Computed values

bare Si(100), with buckled dimers (p(2×2)) versus amorphous Si3N4 with 4.3 NH2 and 4.3 NH per nm², initial uptake of SiHCl3 with no inhibitor, precursor at 10 Pa / transition-state theory on HSE06-D3(BJ)//r²SCAN+rVV10 (no better than guessing on published processes) (remark: r2SCAN+rVV10 missed its lab check on sticking probabilities; first steps on ideal surfaces, not a film's selectivity; one patch of a glass that a learned potential made; the slab has a lower form; this approach missed its lab check on selectivity; uptake on Si3N4 may be too low) / Δlog₁₀(uptake rate) at 400 °C (bare Si minus Si3N4) 1.2 / Δlog₁₀(uptake rate) at 500 °C (bare Si minus Si3N4) 1.1 / Δlog₁₀(uptake rate) at 600 °C (bare Si minus Si3N4) 0.9